At the HSE06 hybrid DFT level, K6Pt3Ge2C16N18 [P1] (distant dopant pair) shows a theoretical largest spacing between adjacent energy levels near the Fermi level of 1.548 eV, a theoretical occupied-unoccupied gap of 1.548 eV and a pair interaction energy (negative = attractive) of -0.712 eV. According to HISS, an atomically thin sheet of Sb6Se4Te5 [C2/m] (2 layers thick) has an IP of 5.13 eV. According to SOGGA, neutral Pd on the Pt site (next to 1 Ni, 7 Pd and 4 Pt) in Pt4Pd3Ni [C2/m] (relative to the pure elements, supercell of 32 atoms) (remark: doubtful: it includes the strain energy of another functional's geometry) has a formation energy of 0.07 eV. At the r2SCAN+D3(BJ) level, a neutral P vacancy in B3N2P [C222] (72-atom simulation cell) shows a net spin magnetic moment per cell of 1 μB and a maximum local spin moment of 0.135 μB. According to r2SCAN+rVV10, Co3Ni2O8(1 0 0) [C2/m] (13.3 Å thick layer) (remark: doubtful: it includes the strain energy of another functional's geometry) has a surface formation energy of 1.19 J m⁻². At the HSE06 hybrid DFT level, substitutional Ge on the Mn site in CuMn4GaSe8 [I-4m2] (1/8 substitution) shows a net spin magnetic moment per cell of 27.68 μB and a maximum local spin moment of 4.152 μB. According to r2SCAN meta-GGA, ZrPd5Ag2(1 0 0) [I4/mmm] (4.0 Å thick layer) has a surface formation energy of 1.61 J m⁻². At the DFT-LDA level, MgCrGaS4 [Imma] shows a theoretical largest spacing between adjacent energy levels near the Fermi level of 0.336 eV and a theoretical occupied-unoccupied gap of 0.336 eV. According to GGA-PBEsol, SrScCuTe3 [Cmcm] has a V/N of 26.7 Å³ per atom. At the HLE17 level, Cd2HgO3(0 1 0) [Imm2] (21.7 Å thick layer) shows an IP of 7.09 eV. At the BEEF-vdW level, the (010) surface of Ni3Sb2As2 [P21/c] (9.5 Å film) (remark: doubtful: it includes the strain energy of another functional's geometry) shows a surface formation energy of 0.77 J m⁻². According to r2SCAN meta-GGA, substitutional Co on the Ni site (next to 4 Mo and 8 Pt) in MoPt4Ni3 [C2/m] (1/12 substitution) (remark: doubtful) has a net spin magnetic moment per cell of 13.28 μB. According to HSE06 hybrid DFT, neutral Cu on the Au site (next to 1 Cu, 4 In and 3 Sn) in Au2CuIn2Sn [R3m] (relative to the pure elements, supercell of 24 atoms) (remark: doubtful: it includes the strain energy of another functional's geometry) has a formation energy of 0.49 eV. At the HSE06 hybrid DFT level, substitutional Ir on the Lu site in lutetium tantalate (LuTaO4) [P2/c] (1/4 substitution) (remark: doubtful: the result may have an error that comes from the set-up or the analysis) shows an avg. dopant–NN distance (8 neighbors) of 2.335 Å. According to HLE17, substitutional Cd on the Al site in K3AlO3 [C2/m] (1/4 substitution) has a net spin magnetic moment per cell of 1 μB and a maximum local spin moment of 0.422 μB. According to GGA-PBEsol, substitutional N on the O site (6-fold site) in BaLaFeNbO6 [I-4] (1/24 substitution) has a near-Fermi-level density of states (DOS, window half-width ≈ 0.4 eV) of 0.290 states/eV per atom, a spin polarization around the Fermi energy of -94.02 %, a net spin magnetic moment per cell of 17 μB and a maximum local spin moment of 3.584 μB. According to r2SCAN+rVV10, a neutral Se interstitial in RbAg3Se2 [P-3m1] (36-atom cell, from the pure elements) (remark: doubtful: it includes the strain energy of another functional's geometry) has a formation energy of 0.72 eV. According to BEEF-vdW, substitutional Fe on the Al site (site 2 of 2) in In3AlAs4 [Cm] (1/6 substitution) (remark: doubtful: it includes the strain energy of another functional's geometry) has a substitutional energy of 1.99 eV. According to GGA-PBEsol, MgHfPtZn(1 1 0) [F-43m] (4.5 Å thick layer) has a surface formation energy of 1.52 J m⁻². According to GGA-PBEsol, SrOs2O6 [P-31m] has a V/N of 13.9 Å³ per atom. According to GGA-PBEsol, the (001) surface of Zr2BN [Cmcm] (9.5 Å film) has a surface formation energy of 2.77 J m⁻². At the r2SCAN meta-GGA level, CaZnGe(11-20) [P63/mmc] (6.4 Å thick layer) shows a near-Fermi-level density of states (DOS, window half-width ≈ 0.2 eV) of 0.437 states/eV per atom. According to HISS, MgZr3N4(1 0 0) [I4/mmm] (4.5 Å thick layer) (remark: doubtful) has a near-Fermi-level density of states (DOS, window half-width ≈ 0.2 eV) of 0.306 states/eV per atom. According to r2SCAN+rVV10+SOC, Y substituting for La in CsLaSTe [R3m] (1 in 13) (remark: doubtful: it includes the strain energy of another functional's geometry) has a substitutional energy of 0.30 eV.